DFT results

- isolated slab with 8 metal-atom layers built from bulk ferroelectric Pca21 ZrO2 in the (011) orientation, polar axis c, at -1.5% biaxial strain, bare: r2SCAN+rVV10 (remark: not checked against measurements; it may have no barrier to the lower form; only metastable) layer-averaged bond length for cation layer 1 (layer 1 at the positive polar face) 2.041 angstrom, layer-averaged bond length for cation layer 2 (layer 1 at the positive polar face) 2.121 angstrom, layer-averaged bond length for cation layer 3 (layer 1 at the positive polar face) 2.128 angstrom, layer-averaged bond length for cation layer 4 (layer 1 at the positive polar face) 2.131 angstrom, layer-averaged bond length for cation layer 5 (layer 1 at the positive polar face) 2.123 angstrom, layer-averaged bond length for cation layer 6 (layer 1 at the positive polar face) 2.128 angstrom
- substrate-free (11-20) slab of 7 cation planes cut from hexagonal La2O3 (space group P-3m1), indexed on a 3.9 × 3.9 × 6.1 Å cell, bare: r2SCAN+rVV10 (remark: not checked against measurements) mean cation–anion bond length in cation layer 1 (numbered from the surface, average of the two faces) 2.330 angstrom, mean cation–anion bond length in cation layer 2 (numbered from the surface, average of the two faces) 2.467 angstrom, mean cation–anion bond length in cation layer 3 (numbered from the surface, average of the two faces) 2.454 angstrom, mean cation–anion bond length in cation layer 4 (numbered from the surface, average of the two faces) 2.437 angstrom